DFT results

InGaS2 (space group #15)
functional: HSE
volume: 25.7 Å³/atom